r²SCAN run on AcAuZn [P63/mmc] finished: ε″ (interband, 0.5 eV) = 57, ε″ (interband, 0.75 eV) = 49, ε″ (interband, 1 eV) = 44, ε″ (interband, 1.25 eV) = 37, ε″ (interband, 1.5 eV) = 26, ε″ (interband, 2 eV) = 9.6
r²SCAN run on LaInAl [P-6m2] finished: ε″ (interband, 3 eV) = 14, ε″ (interband, 5 eV) = 9.4
r²SCAN run on Au8CuMg2 [Immm] finished: ε″ (interband, 0.5 eV) = 135, ε″ (interband, 0.75 eV) = 71, ε″ (interband, 1 eV) = 37, ε″ (interband, 1.25 eV) = 22, ε″ (interband, 1.5 eV) = 20, ε″ (interband, 2 eV) = 8.6
r²SCAN run on TaNb2Ir [Ama2] finished: ε″ (interband, 0.5 eV) = 81, ε″ (interband, 0.75 eV) = 70, ε″ (interband, 1 eV) = 63, ε″ (interband, 1.25 eV) = 42, ε″ (interband, 1.5 eV) = 42, ε″ (interband, 2 eV) = 38
r²SCAN run on Al6Cu6In [Immm] finished: ε″ (interband, 3 eV) = 12, ε″ (interband, 5 eV) = 5.7
r²SCAN run on Ta14NbMo [Cmmm] finished: ε″ (interband, 3 eV) = 16, ε″ (interband, 5 eV) = 15
r²SCAN run on AgCuNNi2 [P4/mmm] finished: ε″ (interband, 0.5 eV) = 33, ε″ (interband, 0.75 eV) = 27, ε″ (interband, 1 eV) = 25, ε″ (interband, 1.25 eV) = 18, ε″ (interband, 1.5 eV) = 14, ε″ (interband, 2 eV) = 14
r²SCAN run on Ga4IrNi3 [I4/mmm] finished: ε″ (interband, 3 eV) = 11, ε″ (interband, 5 eV) = 9.2
r²SCAN run on Sr2RhPd4Sb3 [P-4m2] finished: ε″ (interband, 0.5 eV) = 64, ε″ (interband, 0.75 eV) = 30, ε″ (interband, 1 eV) = 22, ε″ (interband, 1.25 eV) = 21, ε″ (interband, 1.5 eV) = 18, ε″ (interband, 2 eV) = 11
r2SCAN+rVV10 run on Co2Se [Cmcm] finished: ε″ (interband, 0.5 eV) = 27, ε″ (interband, 0.75 eV) = 21, ε″ (interband, 1 eV) = 19, ε″ (interband, 1.25 eV) = 24, ε″ (interband, 1.5 eV) = 24, ε″ (interband, 2 eV) = 19
r²SCAN run on Rh3Zn2Zr2 [C2/m] finished: ε″ (interband, 0.5 eV) = 36, ε″ (interband, 0.75 eV) = 37, ε″ (interband, 1 eV) = 27, ε″ (interband, 1.25 eV) = 28, ε″ (interband, 1.5 eV) = 25, ε″ (interband, 2 eV) = 19
r²SCAN run on In2La3Pd3Sn [Amm2] finished: ε″ (interband, 3 eV) = 11, ε″ (interband, 5 eV) = 7.9
r²SCAN run on Al2PdSc4Zn [R-3m] finished: ε″ (interband, 0.5 eV) = 57, ε″ (interband, 0.75 eV) = 26, ε″ (interband, 1 eV) = 18, ε″ (interband, 1.25 eV) = 19, ε″ (interband, 1.5 eV) = 19, ε″ (interband, 2 eV) = 16
r²SCAN run on Al5PdPtSr [Imm2] finished: ε″ (interband, 0.5 eV) = 45, ε″ (interband, 0.75 eV) = 38, ε″ (interband, 1 eV) = 36, ε″ (interband, 1.25 eV) = 33, ε″ (interband, 1.5 eV) = 23, ε″ (interband, 2 eV) = 15
r2SCAN+rVV10 run on AgBi4Pt3Sr2 [P-4m2] finished: ε″ (interband, 0.5 eV) = 56, ε″ (interband, 0.75 eV) = 45, ε″ (interband, 1 eV) = 28, ε″ (interband, 1.25 eV) = 22, ε″ (interband, 1.5 eV) = 20, ε″ (interband, 2 eV) = 10
r²SCAN run on BaNiRhGe2 [I-4m2] finished: ε″ (interband, 0.5 eV) = 48, ε″ (interband, 0.75 eV) = 29, ε″ (interband, 1 eV) = 20, ε″ (interband, 1.25 eV) = 18, ε″ (interband, 1.5 eV) = 22, ε″ (interband, 2 eV) = 12
r²SCAN run on GaRh2Y [P4/mmm] finished: ε″ (interband, 0.5 eV) = 11, ε″ (interband, 0.75 eV) = 20, ε″ (interband, 1 eV) = 38, ε″ (interband, 1.25 eV) = 51, ε″ (interband, 1.5 eV) = 30, ε″ (interband, 2 eV) = 21
r²SCAN run on V3C2 [P21/m] finished: ε″ (interband, 0.5 eV) = 73, ε″ (interband, 0.75 eV) = 41, ε″ (interband, 1 eV) = 36, ε″ (interband, 1.25 eV) = 32, ε″ (interband, 1.5 eV) = 29, ε″ (interband, 2 eV) = 24
r²SCAN run on CaNiPdAl5 [Imm2] finished: ε″ (interband, 0.5 eV) = 60, ε″ (interband, 0.75 eV) = 41, ε″ (interband, 1 eV) = 39, ε″ (interband, 1.25 eV) = 29, ε″ (interband, 1.5 eV) = 18, ε″ (interband, 2 eV) = 18
r²SCAN run on AlCuLaZn2 [Imm2] finished: ε″ (interband, 0.5 eV) = 69, ε″ (interband, 0.75 eV) = 57, ε″ (interband, 1 eV) = 35, ε″ (interband, 1.25 eV) = 20, ε″ (interband, 1.5 eV) = 14, ε″ (interband, 2 eV) = 16
r²SCAN run on BaSrRh2In4 [Amm2] finished: ε″ (interband, 0.5 eV) = 49, ε″ (interband, 0.75 eV) = 35, ε″ (interband, 1 eV) = 29, ε″ (interband, 1.25 eV) = 25, ε″ (interband, 1.5 eV) = 20, ε″ (interband, 2 eV) = 13
r²SCAN run on Al3FeHf2 [R-3m] finished: ε″ (interband, 3 eV) = 13, ε″ (interband, 5 eV) = 9.7
r2SCAN+rVV10 run on SrMgBi2 [I4/mmm] finished: ε″ (interband, 3 eV) = 17, ε″ (interband, 5 eV) = 8.1
r²SCAN run on Ga3MnRh4 [Pmmm] finished: ε″ (interband, 0.5 eV) = 33, ε″ (interband, 0.75 eV) = 30, ε″ (interband, 1 eV) = 29, ε″ (interband, 1.25 eV) = 24, ε″ (interband, 1.5 eV) = 21, ε″ (interband, 2 eV) = 17